Calculated properties

[r2SCAN+rVV10] fluorinated α-Al2O3(0001), with 15.3 F per nm², ligand transfer F* + AlH(CH3)2 → H* + AlF(CH3)2, which hands H to a top Al atom (originally bonded to 3 O and 3 F), 1.37 nm² cell: length of the new H-Al bond in the product = 1.66 Å